The (001) face of tetragonal MnNiP (P4/nmm, tetragonal) (11.6 Å film) was studied in HSE06, where its magnetic moment equals 1.35 Bohr magnetons per atom.